DFT results

Within DD-PBE0 on HSE06 geometries, an O monovacancy (VO) in ordered Hf0.5Zr0.5O2 (No. 7) (polar orthorhombic phase, Hf and Zr in alternate (001) planes, charge -1, spin 1/2, on the O site with 2 Hf and 2 Zr at a mean 2.19 Å, about C1 symmetry, nucleus: Zr with 6 O at 2.10 to 2.26 Å, 3.33 Å from the atom with the most spin) (remark: hardly checked against measurements for such a metal; much of the isotropic part may be the PAW potential's error; the isotropic part is numerically unsure by about 3 MHz; the orbital term is left out, and may be large; the isotropic part lacks core polarization) is found to have an isotropic component of the ⁹¹Zr hyperfine tensor of 27.3 MHz.